DFT results

Cs2TiS3 (Cmcm, orthorhombic)
functional: r2SCAN, of the electrons alone, at long wavelengths
Δn: 0.550
refractive index n: 2.185

RuIrP (F-43m)
functional: DFT-PBEsol
atomic volume: 14 Å³/atom